Task: estimate the r²SCAN ΔSCF on r²SCAN+rVV10 geometries result for a C atom (bonded to 3 H and C, and to Hf of the surface) of intact adsorbed AlMe2(OiPr) on monoclinic HfO2 (-111) surface after fluorination (18.3 × 10¹⁴ F atoms/cm²) (coverage 0.76 per nm²) (remark: not checked against measurements; the surface is metastable, as it has a lower form; a bond of the surface opens).
Answer: C 1s ΔBE relative to C bound to 3 H and C in gas-phase DMAI 2.03 eV, initial-state part of the C 1s shift (relative to C bonded to 3 H and C in gaseous AlMe2(OiPr)) 2.97 eV and C 1s CLS, final-state (screening) term, relative to C bonded to 3 H and C in gaseous AlMe2(OiPr) -0.94 eV